DFT results

1. Al-site-doped AlSb (F-43m) with 5.4×10²⁰ Mg atoms per cm³ (3.12% of that sublattice), periodic array of neutral dopants, at the undoped r2SCAN+rVV10 lattice, no spin-orbit coupling: LAK on r2SCAN geometries (remark: not checked against measurements) band velocity relative to the undoped band's (corrected for the array's band folding, at the Fermi surface) 0.96, spectral weight kept by the unfolded band (at the Fermi surface) 90 %, share of the band on Mg (at the Fermi surface) 0.7 %, share of the band on the replaced atom before doping (at the Fermi surface) 0.5 %
2. Zn$_2$SnO$_4$ (P$_{4122}$) with 12.5% of the Zn sites occupied by Mo (3.1×10²¹ cm⁻³), periodic array of neutral dopants, site beside 6 O, at the undoped r2SCAN lattice, no spin-orbit coupling: r²SCAN (remark: not checked against measurements) band velocity relative to the undoped band's (corrected for the array's band folding, at the Fermi surface) 0.89, spectral weight kept by the unfolded band (at the Fermi surface) 94 %, share of the band on Mo (at the Fermi surface) 3.1 %, share of the band on the replaced atom before doping (at the Fermi surface) 1.9 %
3. Si$_3$Ge in the P-4m2 structure with 6.25% substitution of Ge by Ti (7.5×10²⁰ cm⁻³), ordered alloy, periodic array of neutral dopants, at the undoped r2SCAN lattice, no spin-orbit coupling: HSE06 on r2SCAN geometries (remark: not checked against measurements) band velocity relative to the undoped band's (corrected for the array's band folding, conduction band, at the level that one electron per dopant would reach) 0.78, spectral weight kept by the unfolded band (conduction band, at the level that one electron per dopant would reach) 55 %, share of the band on Ti (conduction band, at the level that one electron per dopant would reach) 44 %, share of the band on the replaced atom before doping (conduction band, at the level that one electron per dopant would reach) 1.7 %
4. Ge (Fd-3m) doped with 0.781 at.% substitutional Pb (3.4×10²⁰ cm⁻³), periodic array of neutral dopants, at the undoped r2SCAN lattice, no spin-orbit coupling, conduction band edge taken at L: LAK on r2SCAN geometries (remark: not checked against measurements) band velocity relative to the undoped band's (corrected for the array's band folding, conduction band, at the level that one electron per dopant would reach) 1, spectral weight kept by the unfolded band (conduction band, at the level that one electron per dopant would reach) 99 %, share of the band on Pb (conduction band, at the level that one electron per dopant would reach) 0.6 %, share of the band on the replaced atom before doping (conduction band, at the level that one electron per dopant would reach) 0.8 %